DFT results

We ran r2SCAN+rVV10 on HfCl4 adsorbed on a full inhibitor layer of HCOOH (bound by HCOOH + NH2* → CHO2* + NH3; 4.3 per nm²) on amorphous Si3N4 with 4.3 NH2 and 4.3 NH per 100 Å² of surface (1.16 nm² supercell) (remark: one patch of a glass that a learned potential made; the slab has a lower form) and found that its nearest-neighbor distance from the molecule's Cl to surface H is 2.35 Å, its d(Hf_mol···O_inh), shortest is 2.26 Å, its height of the precursor Hf atom above the topmost heavy atom of the undisturbed layer is 1.2 Å and its net Bader charge of the adsorbed molecule is -0.07 e.
When MoCl5 adsorbed on a full inhibitor layer of phenol (bound by phenol + OH* → C6H5O* + H2O; 3.6 per nm²), less one molecule per cell, on a-Al2O3 with an OH site density of 7.2 sites/nm² (1.11 nm² supercell) is calculated with r2SCAN+rVV10 (remark: one patch of a glass that a learned potential made; the slab has a lower form), the nearest-neighbor distance from the molecule's Cl to surface H is 2.31 Å, the nearest-neighbor distance from the molecule's Cl to surface Al is 2.39 Å, the height of the precursor Mo atom above the topmost heavy atom of the undisturbed layer is -1.2 Å and the net Bader charge of the adsorbed molecule is -0.74 e.